Calculated properties

Compound & Space group & Theory & Remark & Result \\
\hline
Sr4CdHgAs4 & Cm & PBEsol & doubtful: the gap is so narrow that the bands may be inverted & hole conductivity effective mass (directional harmonic mean) 0.161 m0 \\
AgAlTe$_{4}$Zn$_{2}$ & I$\bar{4}$2m & r2SCAN & - & hole conductivity effective mass (directional harmonic mean) 0.294 m0 \\
Sc2C3N6 & C2/m & PBEsol & - & hole conductivity effective mass (directional harmonic mean) 1.117 m0; Hill shear modulus 57.79 GPa; Young's modulus E in the Hill approximation 150.3 GPa; Poisson's ratio (Voigt–Reuss–Hill average) 0.300; v$_{L}$ (polycrystal) 8.268 km s⁻¹ \\
CaGa$_{2}$S$_{3}$Se & P1 & PBEsol & doubtful & hole conductivity effective mass (directional harmonic mean) 1.333 m0 \\
GaNbO$_{6}$Pb$_{2}$ & I4/m & LDA & doubtful & hole conductivity effective mass (directional harmonic mean) 0.468 m0 \\
Cd$_{2}$K$_{2}$SnTe$_{4}$ & C2/m & EV93 & doubtful & hole conductivity effective mass (directional harmonic mean) 0.677 m0 \\
ordered Mg$_{0.125}$Hg$_{0.25}$Zn$_{0.625}$Se & P3m1 & TASK & - & hole conductivity effective mass (directional harmonic mean) 0.420 m0 \\
Cs2AgTlCl2F4 & I4/mmm & PBEsol & - & hole conductivity effective mass (directional harmonic mean) 0.988 m0; ω$_{max}$(Γ) of the simulation cell 355.2 cm-1 \\
C$_{2}$LiLuO$_{6}$ & R$\bar{3}$ & PBEsol & - & hole conductivity effective mass (directional harmonic mean) 2.155 m0; Hill shear modulus 32.89 GPa; Young's modulus E in the Hill approximation 83.56 GPa; elastic constant C$_{11}$ 138.6 GPa; elastic constant C$_{12}$ 43.05 GPa \\
BaHLiSe & P4/nmm & r2SCAN & - & hole conductivity effective mass (directional harmonic mean) 0.554 m0 \\
BiBr$_{6}$Li$_{2}$Rb & R$\bar{3}$ & AM05 & - & hole conductivity effective mass (directional harmonic mean) 1.874 m0 \\
GePRb & R3m & r²SCAN+rVV10 & - & hole conductivity effective mass (directional harmonic mean) 0.313 m0 \\
AgBeCuSnTe$_{4}$ & I$\bar{4}$ & HISS+SOC & - & hole conductivity effective mass (directional harmonic mean) 0.199 m0; mixing energy relative to BeCu$_{2}$SnTe$_{4}$ and BeAg$_{2}$SnTe$_{4}$ in the I$\bar{4}$ structure 4.427 meV/atom \\
Cd$_{3}$S$_{7}$Zn$_{4}$ & R3m & r2SCAN & - & hole conductivity effective mass (directional harmonic mean) 0.545 m0 \\
Br$_{6}$LaRb$_{3}$ & R$\bar{3}$ & PBEsol & doubtful & hole conductivity effective mass (directional harmonic mean) 4.787 m0 \\
BiBrCa$_{4}$Te$_{2}$ & I4/mmm & r2SCAN & - & hole conductivity effective mass (directional harmonic mean) 0.506 m0 \\
Br$_{6}$MgNa$_{2}$Sn & R3 & vdW-DF & doubtful & hole conductivity effective mass (directional harmonic mean) 5.532 m0 \\
Ge$_{3}$MgO$_{4}$ & I4mm & r²SCAN+rVV10 & doubtful & hole conductivity effective mass (directional harmonic mean) 2.104 m0 \\
Be$_{2}$CdS$_{2}$Se & Cmc2$_{1}$ & SCAN & - & hole conductivity effective mass (directional harmonic mean) 0.445 m0 \\
AsAt$_{3}$ & R$\bar{3}$ & PBEsol & - & hole conductivity effective mass (directional harmonic mean) 1.066 m0 \\
AsCa$_{3}$GaO$_{3}$ & P6$_{3}$/mmc & r2SCAN & - & hole conductivity effective mass (directional harmonic mean) 0.648 m0 \\
InPS3 & Cmc21 & r²SCAN+D3(BJ) & - & hole conductivity effective mass (directional harmonic mean) 0.584 m0 \\
ScBr2Cl & P1 & r²SCAN+D3(BJ) & - & hole conductivity effective mass (directional harmonic mean) 1.312 m0; ω$_{max}$(Γ) of the simulation cell 330.1 cm-1; mixing energy relative to ScBr$_{3}$ and ScCl$_{3}$ in the R$\bar{3}$ structure 3.268 meV/atom \\
Al$_{4}$GaInP$_{6}$ & P3m1 & r2SCAN & - & hole conductivity effective mass (directional harmonic mean) 0.403 m0 \\
Pt$_{2}$S$_{2}$Se$_{4}$Zr & C2/m & rev-vdW-DF2 & - & hole conductivity effective mass (directional harmonic mean) 0.484 m0 \\
O$_{3}$PtSi & C2/m & HSE06 & doubtful & hole conductivity effective mass (directional harmonic mean) 2.689 m0 \\
AgBrCaSe & R$\bar{3}$m & rVV10 & - & hole conductivity effective mass (directional harmonic mean) 0.686 m0; Hill shear modulus 13.79 GPa; Young's modulus E in the Hill approximation 35.96 GPa; elastic constant C$_{11}$ 59.42 GPa; elastic constant C$_{12}$ 27.87 GPa \\
AsCdCs & P4/nmm & r2SCAN & - & hole conductivity effective mass (directional harmonic mean) 0.457 m0 \\
ordered Cd$_{0.2}$Mg$_{0.8}$S$_{0.8}$Se$_{0.2}$ & I$\bar{4}$m2 & r2SCAN & doubtful & hole conductivity effective mass (directional harmonic mean) 0.664 m0 \\
Al2SeSH2 & P1 & HSE06+D3(BJ) & doubtful: the cell isn't fully relaxed & hole conductivity effective mass (directional harmonic mean) 2.498 m0; Hill shear modulus 13.57 GPa; Young's modulus E in the Hill approximation 32.77 GPa; ω$_{max}$(Γ) of the simulation cell 4305 cm-1; mixing energy relative to AlSeH and AlSH in the P1 structure 2.581 meV/atom; Poisson's ratio (Voigt–Reuss–Hill average) 0.207 \\
AsCdSeY & R3m & LMBJ & - & hole conductivity effective mass (directional harmonic mean) 1.721 m0 \\
Na2YBiSe4 & P2/m & r²SCAN+SOC & - & hole conductivity effective mass (directional harmonic mean) 0.466 m0 \\